crystal	space group	system	measured	theory	remark	result
TaNbVN3	P3m1	Hf substitutional on Ta (Hf_Ta), 1-in-4 replacement	-	revPBE	doubtful	density of states within about 0.4 eV of the Fermi energy 0.234 states/eV per atom
trigonal LiNbO3(11-20) surface	-	film thickness 10.3 Å	-	HSE06@PBE	-	ionization energy 8.15 eV
Hf2SnSiO8	I-4m2	Bi substitutional on Hf (Bi_Hf) (4-fold site), 1-in-4 replacement	-	GGA-PBEsol	-	cell parameter a 6.744 Å; cell parameter along the c axis 6.440 Å; avg. dopant–NN distance (4 neighbors) 2.151 Å; change in average atomic volume 3.163 %
TiVS2	-	(010) film, roughly 12 angstroms thick, using the ordered phase's crystallographic axes, outermost titanium atoms replaced by zirconium	-	GGA-PBE	-	calculated VBM–CBM gap 0.00 eV
Sb4Se3Te3	C2/m	sheet, 1L	-	SevenNet-l3i5 (machine-learned potential)	doubtful: it includes the strain energy of another functional's geometry	ΔHf -0.19 eV per atom
CsRbSnI6	F-43m	-	-	GGA-PBEsol	-	volume per atom 42.4 Å³ per atom
IrPtSi2	P2_1/m	-	-	PET-MAD-S 1.6 (machine-learned potential)	-	volume per atom 14.7 Å³ per atom
Sc3AlN4	P4/mmm	neutral interstitial O (O_i), relative to the pure elements, supercell of 32 atoms	-	MACE-MPA-0 (machine-learned potential)	-	E_f -0.59 eV
chalcopyrite AgGaS2	I-42d	-	band gap 2.69 eV (chalcopyrite, 300 K, direct)	HSE06@PBE	-	calculated widest band gap in the vicinity of the Fermi level 2.028 eV; calculated gap between the highest occupied and lowest unoccupied levels 2.028 eV
Sc3InGa2N6	C2/m	-	-	PET-OMAD-S (machine-learned potential)	-	B0 192 GPa
CdZnSSe	R3m	(11-20) surface, 6.0 Å film	-	GGA-PBEsol	-	surface energy σ 0.36 J/m²
In3AlP3Sb	Cm	-	-	GFN1-xTB (tight binding)	-	volume per atom 26.5 Å³ per atom